Pd₃Pt₃Y₂ (Pmmm, No. 47) / LDA (VWN) / N(E) within ~0.2 eV of EF: 0.731 states/eV per atom
ordered IrAl₀.₅Ga₀.₅ (Fm-3m, No. 225) / DFT-LDA (remark: doubtful: the average over energy may be far from the value at the Fermi level itself, and can even change the other way) / N(E) within ~0.2 eV of EF: 0.416 states/eV per atom / mean Fermi velocity ⟨vF⟩: 3.685 10⁵ m/s
Al₂Pd₅Y (I4/mmm, No. 139) / HSE / N(E) within ~0.2 eV of EF: 0.203 states/eV per atom
InGa2N2Sb (P3m1), on the lattice of InAl2N2Sb / r²SCAN+rVV10 / N(E) within ~0.2 eV of EF: 0.172 states/eV per atom
La₄GeAsTe₂ (P2/m, No. 10) / r²SCAN+SOC / N(E) within ~0.2 eV of EF: 0.327 states/eV per atom
Al₄Pd₅Y (P4/mmm, No. 123), under uniaxial strain of -0.75% in the [100] direction / GGA-PBEsol (remark: doubtful) / N(E) within ~0.2 eV of EF: 0.396 states/eV per atom
Au2AgIn (I4/mmm), on the lattice of Au2CuIn / GGA-PBEsol / N(E) within ~0.2 eV of EF: 0.266 states/eV per atom / mean Fermi velocity ⟨vF⟩: 13.71 10⁵ m/s
Ir5NiGe4 (Pm), on the lattice of Co5NiGe4 / r²SCAN / N(E) within ~0.2 eV of EF: 0.581 states/eV per atom